Computed values

Q: What does HSE06 ΔSCF on r2SCAN geometries give for amorphous In-Ga-Zn oxide (In:Ga:Zn = 1:1:2) (defect-free) (remark: such values missed their lab check; a learned potential made the glass)?
A: The change in the average core-level binding-energy difference O 1s minus In 3d from crystalline In$_{2}$O$_{3}$, maximum among 8 quenched samples is 0.19 eV, the 1 × standard deviation of the change in the average binding-energy difference, O 1s minus In 3d, over 8 melt-quenched models is 0.05 eV, the shift of the mean BE(O 1s) − BE(Zn 2p) versus crystalline ZnO, averaged over 8 quenched samples is -0.34 eV, the change in the mean O 1s − Zn 2p binding-energy difference relative to crystalline ZnO, lowest of 8 quenched samples is -0.49 eV, the change in the average core-level binding-energy difference O 1s minus Zn 2p from crystalline ZnO, maximum among 8 quenched samples is -0.28 eV and the 1 × standard deviation of the change in the average binding-energy difference, O 1s minus Zn 2p, over 8 melt-quenched models is 0.07 eV.

Q: What does r2SCAN ΔSCF give for amorphous In-Ga-Zn-O (In:Ga:Zn = 10:1:1) (defect-free, quenched sample 5) (remark: such values missed their lab check; a learned potential made the glass)?
A: The change in the mean O 1s − In 3d binding energy difference relative to crystalline In$_{2}$O$_{3}$ is -0.14 eV, the avg. O 1s − Ga 2p BE separation shift (sample minus β-Ga$_{2}$O$_{3}$ crystal) is -0.54 eV and the change in the mean O 1s − Zn 2p binding energy difference relative to crystalline ZnO is -0.48 eV.

Q: What does LAK ΔSCF on r2SCAN geometries give for amorphous In-Ga oxide (In:Ga = 2:1) (defect-free) (remark: such values missed their lab check; a learned potential made the glass)?
A: The change in the average core-level binding-energy difference O 1s minus In 3d from crystalline In$_{2}$O$_{3}$, maximum among 8 quenched samples is 0.07 eV and the 1 × standard deviation of the change in the average binding-energy difference, O 1s minus In 3d, over 8 melt-quenched models is 0.06 eV.

Q: What does HSE06 ΔSCF on r2SCAN geometries give for the amorphous oxide of In and Zn in the atomic ratio 1:3 (defect-free) (remark: such values missed their lab check; a learned potential made the glass)?
A: The shift of the mean BE(O 1s) − BE(In 3d) versus crystalline In$_{2}$O$_{3}$, averaged over 7 quenched samples is -0.04 eV, the change in the mean O 1s − In 3d binding-energy difference relative to crystalline In$_{2}$O$_{3}$, lowest of 7 quenched samples is -0.14 eV, the change in the average core-level binding-energy difference O 1s minus In 3d from crystalline In$_{2}$O$_{3}$, maximum among 7 quenched samples is 0.01 eV, the 1 × standard deviation of the change in the average binding-energy difference, O 1s minus In 3d, over 7 melt-quenched models is 0.05 eV, the shift of the mean BE(O 1s) − BE(Zn 2p) versus crystalline ZnO, averaged over 7 quenched samples is -0.45 eV and the change in the mean O 1s − Zn 2p binding-energy difference relative to crystalline ZnO, lowest of 7 quenched samples is -0.55 eV.

Task: estimate the r2SCAN ΔSCF result for amorphous In-Ga-Zn-O (In:Ga:Zn = 3:1:1) (defect-free, quenched sample 5) (remark: such values missed their lab check; a learned potential made the glass).
Answer: change in the mean O 1s − In 3d binding energy difference relative to crystalline In$_{2}$O$_{3}$ 0.05 eV, avg. O 1s − Ga 2p BE separation shift (sample minus β-Ga$_{2}$O$_{3}$ crystal) -0.40 eV and change in the mean O 1s − Zn 2p binding energy difference relative to crystalline ZnO -0.52 eV

Task: estimate the HSE06 ΔSCF on r2SCAN geometries result for amorphous In-Ga-Zn-O (In:Ga:Zn = 2:1:1) (defect-free, quenched sample 8) (remark: such values missed their lab check; a learned potential made the glass).
Answer: change in the mean O 1s − In 3d binding energy difference relative to crystalline In$_{2}$O$_{3}$ 0.07 eV, avg. O 1s − Ga 2p BE separation shift (sample minus β-Ga$_{2}$O$_{3}$ crystal) -0.44 eV and change in the mean O 1s − Zn 2p binding energy difference relative to crystalline ZnO -0.49 eV

Task: estimate the LAK ΔSCF on r2SCAN geometries result for amorphous In-Ga-Zn-O (In:Ga:Zn = 1:3:6) (defect-free, quenched sample 5) (remark: such values missed their lab check; a learned potential made the glass).
Answer: change in the mean O 1s − In 3d binding energy difference relative to crystalline In$_{2}$O$_{3}$ 0.24 eV, avg. O 1s − Ga 2p BE separation shift (sample minus β-Ga$_{2}$O$_{3}$ crystal) -0.27 eV and change in the mean O 1s − Zn 2p binding energy difference relative to crystalline ZnO -0.27 eV